Simulation summary

gaseous PtH, name: platinum monohydride | ωB97X-D3(BJ) | ZPE correction: 0.147 eV | ωe: 2370 cm-1
gaseous Ge(SMe)4, name: tetrakis(methanethiolato)germane | ωB97X-D3(BJ) | ZPE correction: 4.336 eV
gaseous MnH2, name: manganese dihydride | ωB97X-D3(BJ) | ZPE correction: 0.244 eV
gaseous WCl5(OH2)⁺, singlet, cation of: aquapentachlorotungsten | ωB97X-D3(BJ) (remark: a structure keeps a stray imaginary mode) | ZPE correction: 0.878 eV
gaseous InMe2(NSi2H6)⁻, doublet, anion of: (disilylamido)dimethylindium | ωB97X-D3(BJ) | ZPE correction: 3.430 eV
gaseous MnO3⁻, singlet, anion of: manganese trioxide | ωB97X-D3(BJ) | ZPE correction: 0.246 eV
gaseous AlMe2Br⁻, doublet, anion of: bromodimethylaluminium | ωB97X-D3(BJ) | ZPE correction: 1.940 eV
gaseous Ta(NH2)3⁺, doublet, cation of: triamidotantalum | ωB97X-D3(BJ) | ZPE correction: 2.060 eV
gaseous Ta(O)H2, name: dihydridooxotantalum | ωB97X-D3(BJ) | ZPE correction: 0.405 eV
gaseous Cu(NH2)(acac)⁻, singlet, anion of: (acetylacetonato)(amido)copper | ωB97X-D3(BJ) | ZPE correction: 3.691 eV
gaseous RhMe(CO)3, name: tricarbonyl(methyl)rhodium | ωB97X-D3(BJ) | ZPE correction: 1.655 eV
gaseous Mn(OAc), name: (acetato)manganese | ωB97X-D3(BJ) | ZPE correction: 1.391 eV | ω_min (harmonic): 34 cm-1 | highest harmonic frequency ω_max: 3194 cm-1